Calculated properties

r2SCAN+rVV10//rev-vdW-DF2 gives the reaction HCOOH* + F* → HCOO* + HF* on Mo(110) precovered with 7.1 F per nm² (1.12 nm² cell) (remark: the same calculation in rev-vdW-DF2 missed its lab check on clean surfaces' barriers; the layer rearranges into a higher form than its reference, and a lower one may exist; an adsorbed state may be short-lived) a reverse activation barrier from the separately adsorbed products of 0.08 eV.